1. AlAs (space group F-43m) doped with 6.8×10²⁰ cm⁻³ Zn occupying 3.12% of the Al sublattice, periodic dopants in charge state q = 0, undoped lattice parameters from r2SCAN, w/o SOC: r²SCAN (remark: the same calculation in HSE06 missed its lab check) calculated band gap change of the undoped host at the same hole concentration in a jellium background 0.025 eV, optical effective mass m*_opt of the dopant-free host with as many holes and a uniform neutralizing background 0.554 m_e, bare plasma energy of the undoped host with the same number of holes in jellium 1.30 eV
2. the reaction C2H6* → 2 CH3* on Mo/Si-terminated tetragonal MoSi2(110): rev-vdW-DF2 (remark: not checked against measurements) ΔE_rxn (species adsorbed separately) 0.46 eV
3. amorphous SiO2 with 4.1 OH per nm², reaction O-H* + O-GeI3* → (O)2GeI2* + HI (later ligand exchange; following O-H* + GeI4 → O-GeI3* + HI; the grafted Ge is bonded to one O of the surface), 1.45 nm² cell: transition-state theory on r²SCAN+rVV10 (remark: this method missed its lab check on barriers; one patch of a glass that a learned potential made) lg(k/s⁻¹) at 100 °C -6.7, lg(k/s⁻¹) at 200 °C -2.8, lg(k/s⁻¹) at 300 °C -0.2, lg(k/s⁻¹) at 400 °C 1.6
4. ZrSiO4 (I41/amd), N on O's site next to a vacancy of O, charge -1, atom: O with 1 Si at 1.64 Å and 2 Zr at 2.10 to 2.31 Å, 2.5 Å from the defect: HSE06 ΔSCF on r²SCAN geometries (remark: such values missed their lab check) O 1s core-electron binding energy shift (ΔCEBE) relative to the pristine lattice -0.63 eV
5. hydroxylated rutile-SnO₂(110) carrying 4.7 terminal OH nm⁻² and 4.7 bridging OH nm⁻², reaction O-GaCl2* + H2O → O-GaCl(OH)* + HCl (co-reactant's ligand exchange; following O-H* + GaCl3 → O-GaCl2* + HCl; the grafted Ga is bonded to one O and one OH of the surface), 1.29 nm² supercell: transition-state theory on RPBE//r²SCAN+rVV10 (remark: r2SCAN+rVV10 missed its lab check on barriers; sensitive to the slab's thickness) log10 of the reaction rate per free site in s⁻¹ from the gas at 1 Torr and 100 °C -5.6, log10 of the reaction rate per free site in s⁻¹ from the gas at 1 Torr and 200 °C -4.0, log10 of the reaction rate per free site in s⁻¹ from the gas at 1 Torr and 300 °C -2.9, log10 of the reaction rate per free site in s⁻¹ from the gas at 1 Torr and 400 °C -2.1, log₁₀ of the first-order rate constant for reaction from the adsorbed state, in s⁻¹, at 100 °C 1.5, log₁₀ of the first-order rate constant for reaction from the adsorbed state, in s⁻¹, at 200 °C 3.9
6. Si-I, substitutional C atom next to a substitutional N atom, M_tot = 1 μ_B at q = 0, M_tot = 0 μ_B at q = -1: HISS + one-dimensional multiphonon theory with HSE06 coupling (remark: other routes probably dominate; such values missed their lab check badly, and real capture can be far faster) direct non-radiative multiphonon capture cross-section for electrons at 300 K, defect initially in charge state 0 1.5e-17 cm²
7. gaseous C6F12O, name: perfluoro(2-methyl-3-pentanone): G0W0@ωB97X-D3(BJ)//ωB97X-D3(BJ) binding energy of occupied level 7 counted down from the HOMO, degenerate levels counted once 16.7 eV, binding energy of occupied level 8 counted down from the HOMO, degenerate levels counted once 17.0 eV, binding energy of occupied level 9 counted down from the HOMO, degenerate levels counted once 17.7 eV, binding energy of occupied level 10 counted down from the HOMO, degenerate levels counted once 18.0 eV, binding energy of occupied level 11 counted down from the HOMO, degenerate levels counted once 18.4 eV, binding energy of occupied level 12 counted down from the HOMO, degenerate levels counted once 19.7 eV
8. amorphous Al3O3N, reaction Al-O + H2 → Al-H + H-O of one molecule with one Al-O bond, at one 1.79 Å bond picked as typical, with the attacked Al bonded to 2 O and 2 N, and the leaving O to 3 Al at angles of 119° and 139° to the bond: r²SCAN on r²SCAN+rVV10 geometries (remark: not checked against measurements; a learned potential made the glass; the search is unsure in glasses with a metal) energy of the molecular precursor state relative to the gas-phase molecule plus the empty glass 1.19 eV